scalar-relativistic MP2 gives the silicon–argon neutral-atom pair in isolation (energies in the center-of-mass system, collision at zero impact parameter, lowest state found) (remark: not checked against measurements) a classical turning point at 1 eV of 2.122 Å, a classical turning point at 3 eV of 1.821 Å, a classical turning point at 10 eV of 1.507 Å, a classical turning point at 30 eV of 1.239 Å, a classical turning point at 100 eV of 0.942 Å and a classical turning point at 300 eV of 0.651 Å.

scalar-relativistic ωB97M-V gives the silicon–scandium neutral-atom pair in isolation (energies in the center-of-mass system, collision at zero impact parameter, lowest state found) (remark: not checked against measurements) a classical turning point at 1000 eV of 0.4351 Å and a classical turning point at 3000 eV of 0.2786 Å.

scalar-relativistic ωB97M-V gives the niobium–lanthanum neutral-atom pair in isolation (energies in the center-of-mass system, collision at zero impact parameter, lowest state found) (remark: not checked against measurements) a classical turning point at 1000 eV of 0.709 Å and a classical turning point at 3000 eV of 0.510 Å.

scalar-relativistic Hartree-Fock predicts that the tin–barium neutral-atom pair in isolation (energies in the center-of-mass system, collision at zero impact parameter, lowest state found) (remark: not checked against measurements) has a classical turning point at 1000 eV of 0.747 Å and a classical turning point at 3000 eV of 0.535 Å.

scalar-relativistic MP2 gives the ruthenium–rhodium neutral-atom pair in isolation (energies in the center-of-mass system, collision at zero impact parameter, lowest state found) (remark: not checked against measurements; less sure, as one determinant describes the pair poorly; far from CCSD(T), as second order isn't enough) a classical turning point at 1 eV of 1.622 Å.

scalar-relativistic ωB97M-V predicts that an isolated pair of neutral Ge and Ir atoms (lowest electronic state found, head-on collision, by centre-of-mass energy) (remark: not checked against measurements) has a classical turning point at 1000 eV of 0.670 Å and a classical turning point at 3000 eV of 0.4964 Å.

scalar-relativistic CCSD(T) predicts that an isolated pair of neutral Cl and As atoms (lowest electronic state found, head-on collision, by centre-of-mass energy) (remark: not checked against measurements) has a classical turning point at 1000 eV of 0.517 Å.

scalar-relativistic CCSD(T) gives the cesium–thallium neutral-atom pair in isolation (energies in the center-of-mass system, collision at zero impact parameter, lowest state found) (remark: not checked against measurements; lacks spin-orbit coupling, which matters here) a classical turning point at 1 eV of 2.625 Å, a classical turning point at 3 eV of 2.357 Å, a classical turning point at 10 eV of 2.003 Å, a classical turning point at 30 eV of 1.669 Å and a classical turning point at 100 eV of 1.330 Å.